Computed values

4H-carborundum, nickel substitutional on silicon, 4H polytype, charge +1, spin 1/2, on the hexagonal site of Si, about Cs symmetry, nucleus: C with 3 Si at 1.90 to 1.91 Å and 1 Ni at 1.93 Å, 1.93 Å from the atom with the most spin by HSE06 -> principal ¹³C hyperfine value (smallest in size) -0.61 MHz, principal ¹³C hyperfine value (middle in size) 9.93 MHz, principal ¹³C hyperfine value (largest in size) -18.5 MHz, core-polarization part of the isotropic ¹³C hyperfine coupling 6.83 MHz
cubic diamond (carbon), hydrogen in an interstitial position complexed with a carbon vacancy, charge 0, spin 3/2, about C3v symmetry, nucleus: C with 1 H at 1.12 Å and 3 C at 1.52 Å, 2.73 Å from the atom with the most spin by HSE06 (remark: a state with opposed spins is lower; not HSE06's ground state) -> principal ¹³C hyperfine value (smallest in size) 24.0 MHz, principal ¹³C hyperfine value (middle in size) 24.0 MHz, principal ¹³C hyperfine value (largest in size) 43.6 MHz, core-polarization part of the isotropic ¹³C hyperfine coupling -6.53 MHz